Task: estimate the r²SCAN+rVV10 result for CoPd2Te6 in C2/m, #12.
Answer: formation energy from the elements -0.3 eV/atom

Task: estimate the r2SCAN meta-GGA result for a random alloy of SrSi0.125Ge0.875O3 in C2/c.
Answer: formation energy from the elements -2.6 eV/atom

Q: What does r²SCAN+rVV10 give for a randomly substituted solid solution of GeTeSe (37.8% Se) in R3m, #160?
A: The formation energy from the elements is -0.1 eV/atom.

Q: What does r²SCAN+rVV10 give for Ag2HfCl6 in P-31m?
A: The formation energy from the elements is -1.5 eV/atom.

Q: What does r2SCAN meta-GGA give for a randomly substituted solid solution of InGaN (88.3% In) in P63mc, #186?
A: The formation energy from the elements is -0.1 eV/atom.

Task: estimate the r2SCAN meta-GGA result for a random alloy of Ba3V1.3Nb0.7O8 in R-3m.
Answer: formation energy from the elements -3.1 eV/atom

Task: estimate the r2SCAN meta-GGA result for a randomly substituted solid solution of BaSi0.375Ge0.625O3 in P212121, #19.
Answer: formation energy from the elements -2.8 eV/atom

Task: estimate the r²SCAN+rVV10 result for C8H7EuO9S in P-1, #2.
Answer: formation energy from the elements -1.0 eV/atom

Task: estimate the r2SCAN meta-GGA result for Ta2Pt3S8 in Pbam, #55.
Answer: formation energy from the elements -0.9 eV/atom

Q: What does r2SCAN meta-GGA give for YPtP in P-6m2, #187?
A: The formation energy from the elements is -1.5 eV/atom.

Task: estimate the r²SCAN+rVV10 result for Mg2Sn2As3P in C2, #5.
Answer: formation energy from the elements -0.4 eV/atom

Task: estimate the r²SCAN+rVV10 result for TlBiSnS3 in P21/m, #11.
Answer: formation energy from the elements -0.5 eV/atom

Task: estimate the r²SCAN+U result for a randomly substituted solid solution of (Ni0.25Zn0.75)2P2O7 in C2/m, #12.
Answer: formation energy from the elements -2.2 eV/atom

Task: estimate the r²SCAN+rVV10 result for PdTe in R-3m, #166.
Answer: formation energy from the elements -0.3 eV/atom
When PdTe (P63/mmc) is measured, the formation enthalpy is -9 kcal/mol (298 K).

Q: What does r2SCAN meta-GGA give for a random alloy of HfRh0.5Co0.5 in Pm-3m?
A: The formation energy from the elements is -0.6 eV/atom.

Q: What does r2SCAN meta-GGA give for a randomly substituted solid solution of (Al0.9375As0.0625)2O3 in R-3c, #167 (remark: The semilocal gap was 0.10 eV narrower at other k-points than at the end members' valleys, so the gap is too wide by about that)?
A: The formation energy from the elements is -3.1 eV/atom.